Calculated properties

Formula, Space group, Case, Method, Remark, Calculated bandgap [eV], lab value
Sn3S2Se4, P-3m1, +3% biaxial strain in the (0001) plane, LDA, -, 0.56, -
Pb2MgSe2Te, Immm, -, GW (G0W0@r²SCAN), -, 0.76, -
BaCdOPo, P6_3mc, (10-10)-plane biaxial strain: +0.75%, DD-RSH-CAM, "doubtful: the k-mesh, or the interpolation on it, may be too coarse", 1.50, -
Cu2Ge4SbAs5, Cm, -, r2SCAN, -, 0.00, -
ZnGeO3, P-1, same cell size and shape as ZnTiO3, HSE06, -, 3.88, -
InS, R-3m, +1.5% shear strain between [11-20] and [0001], r²SCANh, -, 1.81, "unstrained InS (orthorhombic, Pnnm): band gap = 1.9 eV"
ordered Ga0.4Al0.6P0.8As0.2, Imm2, (010)-plane biaxial strain: +2.4%, HSE06, -, 2.05, -
BaSrBi2O2Te3, Cm, same cell size and shape as BaSrBi2O2Se3, LAK, -, 1.03, -
Mg-Al compound MgAl3, Pm-3m, -, HSE06, -, 0.00, -
Mg-Y-Rh compound MgY2Rh2, Immm, P = 6 GPa, r2SCAN, -, 0.00, -
potassium gold iodide (K5AuI4), I4/mmm, -, HSE06, -, 3.49, -
Nb-V-Al compound Nb2V3Al, R-3m, (11-20)-plane biaxial strain: +2.4%, HSE06, -, 0.00, -